Simulation summary

1. individual Sb atom on an uncovered ZrN(100) substrate, without surface reaction: RPBE (remark: the same calculation in r2SCAN+rVV10 missed its lab check) single-atom adsorption strength relative to the gas-phase atom (higher = more strongly bound) 2.58 eV
2. single Re adatom on a free monolayer of MoS2, with one top S in 16 missing, without surface reaction: rev-vdW-DF2 (remark: the same calculation in r2SCAN+rVV10 missed its lab check) single-atom adsorption strength relative to the gas-phase atom (higher = more strongly bound) 4.60 eV